Computed values

CCSD(T)//ωB97X-D3(BJ) predicts that the reaction MoI5(g) → MoI4(g) + I(g) (remark: not checked against measurements; some of this molecule's thresholds have a large triples correction) has a dissociation energy at 0 K of 0.64 eV. ωB97M-V//ωB97X-D3(BJ) predicts that the reaction IrO2H(g) → IrO2(g) + H(g) (remark: not checked against measurements) has a dissociation energy at 0 K of 3.40 eV. CCSD(T)//ωB97X-D3(BJ) gives the gas-phase dissociation SiH2(iBu) → SiH(iBu) + H (remark: not checked against measurements) a dissociation energy at 0 K of 2.85 eV. CCSD(T)//ωB97X-D3(BJ) predicts that the gas-phase dissociation S2 → S + S (parent molecule: disulfur) (remark: not checked against measurements) has a dissociation energy at 0 K of 4.29 eV. ωB97M-V//ωB97X-D3(BJ) predicts that the gas-phase dissociation W(NMe2) → W + NMe2 (remark: not checked against measurements; includes a large, rough spin-orbit shift; a ground state's spin is unsure) has a dissociation energy at 0 K of 3.60 eV. ωB97M-V//ωB97X-D3(BJ) gives the reaction WOF4(g) → WF4(g) + O(g) (remark: not checked against measurements) a dissociation energy at 0 K of 6.87 eV. PBE0-D3(BJ)//ωB97X-D3(BJ) gives the gas-phase dissociation GeHMeCl → GeHMe + Cl (remark: not checked against measurements) a dissociation energy at 0 K of 3.22 eV. PBE0-D3(BJ)//ωB97X-D3(BJ) predicts that the reaction BF2I(g) → BF2(g) + I(g) (remark: not checked against measurements) has a dissociation energy at 0 K of 3.50 eV. r2SCAN-D4//ωB97X-D3(BJ) predicts that the gas-phase dissociation C3F3 → CF2 + C2F (parent molecule: trifluoropropargyl radical) (remark: not checked against measurements) has a dissociation energy at 0 K of 4.43 eV. B2GP-PLYP-D3(BJ)//ωB97X-D3(BJ) gives the gas-phase dissociation SnH3(SiMe3) → SnH3 + SiMe3 (remark: not checked against measurements) a dissociation energy at 0 K of 2.99 eV. ωB97M-V//ωB97X-D3(BJ) predicts that gas-phase Ge(SH)2 fragmentation yielding Ge(SH) and SH (remark: not checked against measurements) has a dissociation energy at 0 K of 3.24 eV. PBE0-D3(BJ)//ωB97X-D3(BJ) gives the reaction HfO(OH)(g) → Hf(OH)(g) + O(g) (remark: not checked against measurements) a dissociation energy at 0 K of 7.39 eV.